[r2SCAN+U+rVV10] C2H9Cl2NNiO4 [P21]: average Bader volume per N atom = 12.3 Å3, average Bader volume per H atom = 2.9 Å3, average Bader volume per Ni atom = 9.3 Å3, average Bader volume per C atom = 6.5 Å3, average Bader volume per O atom = 15.4 Å3, average Bader volume per Cl atom = 28.8 Å3
[DFT (r2SCAN)] Hf2BBi [R-3m, rhombohedral]: hafnium 5d occupation number per atom = 2.9, DOS-weighted average of E − E_F over occupied Hf 5d states = -2.70 eV, boron 2p occupation number per atom = 2.7, DOS-weighted average of E − E_F over occupied B 2p states = -2.46 eV, bismuth 6s occupation number per atom = 1.7, DOS-weighted average of E − E_F over occupied Bi 6s states = -11.67 eV
[r2SCAN+U+rVV10] CrTlCs2Cl6 [Fm-3m, cubic]: volume = 30.2 Å3/atom
[r2SCAN + SOC] CdCu2GeTe2S2 [C2, monoclinic]: valence-band split-off energy = 0.20 eV, hole-band spin splitting = 26 meV, valence-band linear Rashba/Dresselhaus spin-splitting coefficient = 1.1 eV Å, conduction-band spin splitting = 22 meV, conduction band spin splitting parameter α_c = 0.97 eV Å
[r2SCAN+rVV10] C14H10F2N2O2 [P21/c, monoclinic]: energy spacing of the two uppermost valence bands = 0.00 eV
[DFT (r2SCAN)] Ni5Sn [C2/m]: volume = 11.9 Å3/atom
[r2SCAN+rVV10] Bi3Au2Ba2 [C2/m, monoclinic]: interband ε_2 at 3 eV = 13, interband ε_2 at 5 eV = 6.7
[r2SCAN + SOC] ScTeO3F [Pnna, orthorhombic]: hole-band spin splitting = 0.00 meV, valence-band linear Rashba/Dresselhaus spin-splitting coefficient = 0.00 eV Å, conduction-band spin splitting = 0.00 meV, conduction band spin splitting parameter α_c = 0.00 eV Å
[r2SCAN+rVV10] Be2LiRbCl6 [R-3, rhombohedral]: effective mass of electrons in the (001) plane = 0.49 mₑ, c-axis electron effective mass = 0.45 mₑ
[DFT (r2SCAN)] Mg5NiCu4 [P4/mmm]: formation energy per atom = -0.06 eV atom⁻¹
[DFT (r2SCAN)] thorium titanate (ThTi2O6) [C2/c, monoclinic]: oxygen 2p occupation number per atom = 4.8, barycentre of the filled part of the O 2p band referenced to the valence band edge E_v = -1.97 eV
[r2SCAN+rVV10] BaP4Te2 [Pnma, orthorhombic]: bulk modulus K = 35 GPa